At the r2SCAN level, Bi on Zr's site in monoclinic ZrO2 (P21/c) (charge +1) shows an O Bader charge (mean of 3 atoms, 2.1 Å from defect centre) of -1.23 e, an O Bader charge (mean of 3 atoms, 2.2 Å from defect centre) of -1.27 e, a QTAIM charge of a single O atom 2.3 Å away from the defect centre of -1.30 e, a QTAIM charge of a single Zr atom 3.4 Å away from the defect centre of 2.66 e, a Zr Bader charge (mean of 5 atoms, 3.5 Å from defect centre) of 2.67 e and a QTAIM charge of a single O atom 3.6 Å away from the defect centre of -1.30 e.

According to transition-state theory on optB88-vdW//r²SCAN+rVV10, acetone adsorbed on clean Mo(110) (1.12 nm² cell, gas at 10 Pa) (remark: not checked against measurements; the adsorbed molecule has a nearly broken bond) has a log10 θ_mol,eq (fractional, non-reactive) at 250 °C of 0.0.

According to ωB97X-D3(BJ), the transition state of the gas-phase silylation Ir(acac)(CO)2 + SiH4 → Ir(SiH3)(CO)2 + Hacac (singlet path, step 2 of 2; Hacac: acetylacetone (enol), acac: acetylacetonate) has an absolute value of the imaginary frequency of 701 cm-1, an Ir–H bond length (additional bond between the reactants) of 1.72 Å, a Mayer bond order for the additional inter-reactant Ir-H bond of 0.42 and a net Hirshfeld charge on the first reactant moiety of 0.00 e.

According to ωB97M-V/SMD//B3LYP-D4, the fourth transition state in the aqueous cleavage of the Si-N bond of Si(NH2)2F-NHSiH3 (a cluster model of silicon nitride) by H3PO4 (3 further explicit waters, etchant at 1 mol/L, associative path; at this point: 3 H transfers) has a Wiberg index of the scissile Si–N bond to the leaving group of 0.63, an IAO partial charge of the central Si of 1.79 e and an IAO-derived partial atomic charge on the N being displaced of -1.14 e.

At the rev-vdW-DF2 level, a single nickel atom substituted into the rhodium lattice 3.7 Å beneath the (100) face (remark: this method missed its lab check on pure metals) shows a substitutional formation energy referenced to ferromagnetic solid Ni and to solid Rh of 0.24 eV.

At the HSE06 level, W on a lattice site in c-elemental silicon (charge 0, spin 1, about Td symmetry, nucleus: W with 4 Si at 2.44 to 2.45 Å, part of the defect and with the most spin) (remark: transition-metal guests' couplings missed their lab check; much of the isotropic part may be the PAW potential's error; the PAW potential made test molecules' isotropic parts too large; the orbital term is left out, and may be large; the isotropic part lacks core polarization; in a test radical the isotropic part was over 25% off the all-electron value) shows a ¹⁸³W isotropic hyperfine coupling constant of -37.8 MHz.

According to transition-state theory on r²SCAN+rVV10, the reaction Mo(cht)(CO)3 → Mo(cht)(CO)2* + CO (Mo(cht)(CO)3 = tricarbonyl(cycloheptatriene)molybdenum) on Cu native-oxide surrogate, Cu2O(100) with 5.6 bridging OH per square nanometer (1.43 nm² cell, gas at 10 Pa) (remark: this method missed its lab check on sticking probabilities) has a log10 of net reaction events per site per second at 150 °C, disregarding competing reactions of -6.6, a log10 of net reaction events per site per second at 250 °C, disregarding competing reactions of -5.7, a log10 of net reaction events per site per second at 350 °C, disregarding competing reactions of -5.1 and a log10 of net reaction events per site per second at 450 °C, disregarding competing reactions of -4.6.

According to CCSD(T)//ωB97X-D3(BJ), dissociative electron attachment to gas-phase PH(SiH3) producing PH⁻ and SiH3 (remark: not checked against measurements) has a thermochemical onset at 0 K of 1.80 eV.

At the r2SCAN level, Sc-doped polar orthorhombic (Pca2_1) ZrO2 with Sc on 6.25% of cation sites, compensating vacancies on 1.56% and uncompensated vacancies on 1.56% of the O sites (stress-free, one quasi-random Zr30Sc2O62 cell, single domain, axis 1 the long one and 3 along the polarization as counted from fluorite) (remark: not checked against measurements) shows a stiffness coefficient C11 of 341 GPa, a stiffness coefficient C22 of 371 GPa, a stiffness coefficient C33 of 371 GPa, a stiffness coefficient C23 of 125 GPa, a stiffness coefficient C13 of 105 GPa and a stiffness coefficient C12 of 135 GPa.

At the ωB97M-V/C-PCM//B3LYP-D4 with no outer waters level, the aqueous ligand substitution [ZrCl5(H2O)]⁻ + Cl⁻ → [ZrCl6]²⁻ + H2O (remark: the same calculation in ωB97M-V/SMD missed its lab check) shows a log10 K_assoc at T = 25 °C of 3.2.

According to transition-state theory on r²SCAN+rVV10, the reaction HfCp(NMe2)3 → C11H22HfN3* + H* (by C-H scission; HfCp(NMe2)3 = (cyclopentadienyl)tris(dimethylamido)hafnium) at a full inhibitor layer of aniline (bound by aniline → C6H6N* + ½ H2; 5.4 per nm²), less one molecule per cell, on bare Cu(111) (1.48 nm² cell, gas at 10 Pa) (remark: not checked against measurements; a product has no bond to the surface, and might desorb; an unconfirmed saddle; with estimated vibrations) has a log10 of the rate constant of the reverse reaction in s⁻¹ at 250 °C of -2.6.

At the HSE06 ΔSCF on r²SCAN geometries level, an In atom (neighbours O at 2.10, 2.17, 2.19 and 2.20 Å; H at 1.75 Å; nearest metal Ga at 2.95 Å; 1.75 Å from the defect) at interstitial H (charge -1; as H on metal; nearest metals In at 1.7 Å, Ga at 2.8 Å, Ga at 3.5 Å and Zn at 3.7 Å) in reduced-density amorphous InGaZnO4 (ρ = 4.75 g cm⁻³) (remark: not checked against measurements; a learned potential made the glass; usually not the lowest form at this charge; without the cell's charged background, about 0.2 eV higher per unit of positive charge) shows an In 3d XPS binding energy shift vs. the mean over In atoms in the defect-free film of -0.68 eV.

According to detailed balance with unit sticking on r²SCAN+rVV10//rev-vdW-DF2, SiI2 adsorbed on Si-terminated MnP-type RhSi(011) (axes b < a < c) (remark: the same calculation in rev-vdW-DF2 missed its lab check on binding energies; some starts fell apart, so it may be short-lived) has a log10 of the desorption rate constant in s⁻¹ at 200 °C of -17.8, a log10 of the desorption rate constant in s⁻¹ at 300 °C of -11.8 and a log10 of the desorption rate constant in s⁻¹ at 400 °C of -7.5.

According to r2SCAN, interstitial O in amorphous In-Ga-O with an In/Ga atomic ratio of 1/2 (charge 0, as a peroxide ion, with O bonded to Ga at 1.82 Å, and O bonded to Ga at 1.81 Å, Ga at 2.22 Å) (remark: a learned potential made the glass) has a length of the O-O bond of 1.536 Å, a wavenumber of the highest harmonic normal mode of the defect in a frozen host of 831 cm-1 and a mean Bader atomic charge QB of the specified O atoms of -0.71 e.

According to optB88-vdW//r²SCAN+rVV10, the reaction [CH2O]* + Mo(NtBu)2(NMe2)2 → NMe2* + [CH2O]Mo(NtBu)2(NMe2)* (Mo(NtBu)2(NMe2)2 = bis(tert-butylimido)bis(dimethylamido)molybdenum) at a full inhibitor layer of trimethoxy(propyl)silane (bound by Si(nPr)(OMe)3 → SiC5H13O2* + CH2O* + ½ H2; 2.0 per nm²), less one molecule per cell, on clean W(110) (1.48 nm² cell) (remark: not checked against measurements; an unconfirmed saddle; the reference layer relaxed to a lower form) has a TS energy relative to separated reactants of -0.70 eV and an activation energy from the adsorbed state of 0.94 eV.

At the PBEsol + non-self-consistent spin-orbit coupling on rescaled r²SCAN geometries level, a freestanding (111) thin film (t = 2.97 nm) of cubic columbium (Im-3m, no. 229) (31 atomic layers, 300 K, current along [10-1]) (remark: not checked against measurements; a slightly lower magnetic state may exist) shows a G_ball/W of 27.9 G₀/nm, a ballistic conductance per unit cross-sectional area of 0.734 ×10¹⁵ S/m², a specific ballistic conductance (G/A) divided by its bulk value of 0.384 and an electrical conductivity normalized to the bulk value for the same constant relaxation time of 0.181.

According to r²SCAN+rVV10, Hf(NMe2)4 adsorbed on Ir(111), with a quarter layer of O in fcc hollows (2×2) (coverage 0.98 per nm², intact) (remark: not checked against measurements) has an E_ads (negative for stable adsorption) of -3.80 eV.

At the transition-state theory on HSE06-D3(BJ)//r²SCAN+rVV10 level, (cyclopentadienyl)tris(dimethylamido)hafnium adsorbed on a full inhibitor layer of methanesulfonic acid (bound by MeSO3H + NH2* → CH3SO3* + NH3; 3.4 per nm²), less one molecule per cell, on NH2/NH-terminated amorphous Si3N4 (4.3 NH2/nm², 4.3 NH/nm²) (1.16 nm² cell, gas at 10 Pa) (remark: not checked against measurements; one patch of a glass that a learned potential made; the slab has a lower form; with estimated vibrations) shows a log10 θ_mol,eq (fractional, non-reactive) at 250 °C of -5.6.

At the ωB97X-D3(BJ) level, gaseous nBuSH⁻ (doublet, in loosely held pieces, anion of: 1-butanethiol) (remark: the ion is at best metastable) shows an energy of zero-point vibrations of 3.386 eV.

According to r2SCAN, Si→Al substitution (Si in place of Al) at the Σ3 (112)[1-10] symmetric tilt GB in CsCl-structure IrAl (most stable site, one solute atom per 0.88 nm²) has a shortest Si-Ir distance from the solute of 2.51 Å, a shortest Si-Al distance from the solute of 2.67 Å, a Si solute charge from Bader analysis of 1.07 e and a Si solute Voronoi volume of 13.3 Å3.

According to optB88-vdW//rev-vdW-DF2, the surface reaction SiCl3_ads → SiCl2_ads + Cl_ads on C54-type TiSi2(131) terminated by both Si and Ti atoms (axis convention a < b < c) (remark: not checked against measurements) has an energy change of the surface reaction, each species adsorbed on its own of -1.16 eV.

According to r²SCAN+rVV10, a neutral Ge atom on Si's site in clean Si(001)-2×1, calculated in a cell of four dimers (1.18 nm² cell) has a Hirshfeld charge of the Ge atom (in the top atomic layer) of -0.06 e, a Hirshfeld charge of the Ge atom (in the second atomic layer) of -0.01 e, a Hirshfeld charge of the Ge atom (in the third atomic layer (between the dimer rows)) of 0.00 e, a Hirshfeld charge of the Ge atom (in the third atomic layer (under a dimer row)) of -0.01 e, a Hirshfeld charge of the Ge atom (in the fourth atomic layer (between the dimer rows)) of -0.01 e and a Hirshfeld charge of the Ge atom (in the fourth atomic layer (under a dimer row)) of -0.03 e.

At the one-shot HSE06 on r²SCAN+rVV10 orbitals and geometries level, a free-standing rutile (P42/mnm) SnO2(110) slab with 4 cation layers (2×1 cell, with 2 × (O replaced by 2 F) on each face per 43 Å² cell) (remark: not checked against measurements) shows a surface energy σ (mean of both faces, relative to the crystal and free HF and H2O at 0 K) of -0.1 J/m2, an energy relative to the bulk rutile (P42/mnm) phase and free HF and H2O at 0 K of -16.9 meV per cation, a ΔE per O → 2 F exchange vs. the bare slab (HF in, H2O out, negative if favorable) of -1.698 eV and a change in ionization potential relative to the bare film (from the bulk VBM, averaged over both surfaces) of 1.56 eV.

At the r²SCAN ΔSCF level, Be at the In position in bixbyite diindium trioxide (Ia-3, no. 206) (charge -1, on the In site with 6 O at 2.13 to 2.23 Å, atom: O with 1 Be at 1.62 Å and 3 In at 2.22 to 2.31 Å, 1.6 Å from the defect) (remark: such values missed their lab check) shows an O 1s XPS chemical shift relative to the defect-free host of -0.26 eV, an initial-state O 1s binding-energy shift with respect to the pristine crystal of -0.46 eV and a final-state term of the O 1s CLS (referenced to the defect-free bulk) of 0.20 eV.